Computed values

optB88-vdW//rev-vdW-DF2 predicts that the reaction TaBr* → Ta* + Br* on Al-terminated Al3Ta(110) precovered with 9.3 C per nm² (1.4 nm² cell) (remark: the same calculation in rev-vdW-DF2 missed its lab check on clean surfaces' barriers; the layer has a lower arrangement that the search missed; the surface itself rearranges; the search may have missed a lower arrangement of the layer; may include a further rebuilding of the surface) has an energy of the transition state less that on the clean surface, both relative to the gas of -1.89 eV.

optB88-vdW//rev-vdW-DF2 gives the reaction Rh(C2H4)2(acac)* → Rh(C2H4)(acac)* + C2H4* on Rh(211) precovered with 11.2 H per nm² (1.78 nm² cell, acac: acetylacetonate) (remark: the same calculation in rev-vdW-DF2 missed its lab check on clean surfaces' barriers; DFT didn't follow the whole path; it binds differently on the clean surface) an energy of the transition state less that on the clean surface, both relative to the gas of 0.68 eV.